Simulation summary

Crystal, Symmetry, Case, Method, Remark, Electron effective mass m* [mₑ]
Pb2Mg2SSe3, "P4mm, tetragonal", -, DFT-r2SCAN, doubtful, 0.46
MgIn2Se2Te2, C2, -, TASK, -, 0.29
cubic perovskite AgNiF3, -, -, PBEsol+U, -, 0.43
pyrite-type PtN2, -, +1.6% equibiaxial strain in (001), r2SCAN+D3(BJ)+SOC, -, 0.40
Al7PSb6, I-4m2, -, DFT-PBEsol, -, 0.21
rosiaite (PbSb2O6), -, +0.75% uniaxial strain parallel to [1-100], DFT-PBEsol, -, 0.40
PdS6Br2, P-1, -0.5% uniaxial strain along [001], r2SCAN+rVV10, doubtful, 1.23
C6H12N3OP, "R3m, rhombohedral", at 8 GPa, HSE12s, -, 0.87
Ca4Ti3O10, I4/mmm, -, AM05, -, 0.57
NiAs-type BeSe, -, -, GLLB-SC, -, 0.39
NiSeO3, "Pnma, orthorhombic", -, r2SCAN+rVV10, not the ground state; doubtful, 2.26
Rb4Te3Se, "Pm, monoclinic", -3% equibiaxial strain in (001), DFT-r2SCAN, -, 0.95
CuPS3, "P4_2/mnm, tetragonal", at 4 GPa, DFT (LDA), doubtful: the result may have an error that comes from the set-up or the analysis, 4.79
Sc2VAsO8, "Amm2, orthorhombic", in the Sc2NbVO8 lattice, DFT-PBEsol, -, 1.74
CuMnO2, P-1, +2% uniaxial strain along [100], DFT-PBEsol, -, 0.87
Cs4WO5, "I4, tetragonal", -, AM05, -, 0.52